Task: estimate the HSE06 result for Ru_i in A-La2O3 (Δμi = 0 for all elements, relative to the elemental phases) (remark: a lower state may be missing; a hybrid suits this metal reservoir poorly; not checked against measurements).
Answer: midgap formation energy 2.87 eV, energetically most favorable charge state, Fermi level halfway between VBM and CBM 2 e, formation energy in the +4 charge state with the Fermi level at the valence band maximum -5.17 eV, formation energy in the +3 charge state with the Fermi level at the valence band maximum -4.03 eV, formation energy in the +2 charge state with the Fermi level at the valence band maximum -2.40 eV and formation energy in the +1 charge state with the Fermi level at the valence band maximum 0.99 eV

Q: What does transition-state theory on ωB97M(2)//PBE0-D3(BJ) give for the gas-phase reaction SiMe3(NiPr2) → SiMe3(NHiPr) + propene (remark: not checked against measurements)?
A: The log10 of the HPL rate constant k∞ in s⁻¹ at 200 °C is -18.3, the log10 of the HPL rate constant k∞ in s⁻¹ at 300 °C is -12.8 and the log10 of the HPL rate constant k∞ in s⁻¹ at 400 °C is -8.9.

Q: What does r2SCAN+rVV10//rev-vdW-DF2 give for the surface reaction AlClI_ads → AlCl_ads + I_ads on CoAl(110), Al/Co termination (remark: this method puts whole depositions too far uphill; a bond is so stretched that an adsorbate may be little more than its pieces; the slab's lower magnetic state isn't used)?
A: The ΔE of reaction with adsorbates at infinite separation is -0.17 eV.

Task: estimate the LAK with a full core hole on r2SCAN geometries result for an O atom (of a hydroxyl; neighbours Zn at 2.10 Å (which has 4 O), In at 2.25 Å (6 O), In at 2.32 Å (6 O); H at 0.973 Å; 0.97 Å from the defect) at interstitial H (charge +1; as a hydroxyl; nearest metals Zn at 2.3 Å, Zn at 2.5 Å, In at 2.5 Å, In at 2.7 Å and In at 2.9 Å) in amorphous In-Ga-Zn-O (In:Ga:Zn = 5:1:6) (1 eV broadening applied, energy calibrant: measured ZnO peak) (remark: such values missed their lab check; a learned potential made the glass).
Answer: O K-edge absorption onset at a cross section of 0.25 Mb 533.49 eV, center of gravity of the O K-edge absorption from 528 to 548 eV 538.77 eV, energy position of peak 1 of 2 in the O K-edge X-ray absorption near-edge structure 535.5 eV and hν at the 2nd of 2 O K-edge absorption maxima 538.5 eV